Calculated properties

PdLi3O2F (Pmmm, no. 47) by r2SCAN => volume 9.7 Å³/atom